Computed values

orthorhombic AgMnTe₂ (Ibam); r2SCAN+rVV10; magnetic moment 1.00 μB/atom